First-principles data

## MgRh4Zn2Ge (space group No. 123)
hybrid DFT (HSE06) results
computed band gap: 0.00 eV

## ordered Si0.25Ge8.75C (space group No. 160)
DFT (r2SCAN) results
density of states within about 0.4 eV of the Fermi level: 0.069 states/eV per atom